Computed values

* triclinic LaBN₂ (P1̄), (11̄0) surface plane, terminated by N over B₂N, from the bulk band edges: r²SCAN electron affinity 1.77 eV
* thortveitite-type Lu₂Si₂O₇, neutral V_Lu, in the lutetium-rich limit: r²SCAN formation energy 15.61 eV
* monoclinic LaAs₂P₃ (P2₁/m), O_P, 2e (0.28, 0.25, 0.93), under optimal growth conditions for forming this defect: r²SCAN with HSE06 band edges formation energy with Fermi level at valence band top (charge -1) 1.62 eV
* monoclinic Y₄Ga₂O₉ (P2₁/c), Cr_Ga, 4e site (0.45, 0.17, 0.12): r²SCAN with HSE06 band edges emission width at 300 K (hole capture at charge 0) 0.79 eV
* orthorhombic CsTbZnSe₃ (Cmcm), Hᵢ, at the allowed chemical potentials that minimize its formation energy: r²SCAN+rVV10 with HSE06 band edges formation energy with Fermi level at valence band top (charge +1) 0.52 eV, formation energy with Fermi level at valence band top (charge 0) 2.67 eV, formation energy with Fermi level at valence band top (charge -1) 3.92 eV
* tetragonal TiAu₂ (I4/mmm), (110) surface plane, terminated by TiAu₂ over TiAu₂: r²SCAN work function 4.75 eV
* monoclinic LaCuTeSe (P2₁/c), (112) surface plane, terminated by La₂CuTeSe over Se, from the bulk band edges: HSE06 electron affinity 3.57 eV
* triclinic SrSb₂F₁₂ (P1̄), V_F, lattice site 2i, frac. coords [0.44, 0.79, 0.09]: HSE06 (remark: further charges may be stable) transition level above valence band (+1/-1) 5.23 eV, transition level below conduction band (+1/-1) 2.01 eV
* BaVS3 (Cc), neutral V vacancy, V-rich: r²SCAN unrelaxed formation energy 6.48 eV, change of net moment -3 μB
* orthorhombic InGaS₃ (Cmc2₁), Si_Ga, at the allowed chemical potentials that minimize its formation energy: r²SCAN+rVV10 with HSE06 band edges (remark: further charges may be stable) formation energy with Fermi level at valence band top (charge +1) -1.55 eV, formation energy with Fermi level at valence band top (charge -1) 4.09 eV
* monoclinic TiTa₅C₄ (C2/m), (001) surface plane, terminated by a half-occupied layer of Ta over Ta and C: r²SCAN work function 3.47 eV
* InAl2P3 (Cc), (101) surface, ending in P over InAl2P: r²SCAN mean surface energy 0.92 J/m², empty surface states below conduction bottom 0.37 eV, mean tensile surface stress averaged over directions 0.5 N/m
* cubic CaIn₅O₈ (F4̄3m), (100) surface plane, terminated by a half-occupied layer of In over 2 O: r²SCAN outer atoms move out from slab middle (In) 0.05 Å
* orthorhombic TaNiB₂ (Pnma), silicon dissolved at low concentration: r²SCAN (remark: it replaces B; with a chemical potential of -0.69 eV for the replaced atom) heat of solution from its element 0.94 eV
* tetragonal Sn₃O₄ (P4₂/mbc), V_O, on the 8g position, fractional coordinates 0.33, 0.83, 0.25: DD-RSH-CAM (remark: further charges may be stable) transition level above valence band (-1/-2) 2.63 eV, transition level below conduction band (-1/-2) 0.28 eV
* Na3SbO3 (I-43m), C on O's site: HSE06 transition level above valence band (0/-1) 3.53 eV, transition level below conduction band (0/-1) 0.56 eV, transition level above valence band (-1/-2) 3.80 eV, transition level below conduction band (-1/-2) 0.28 eV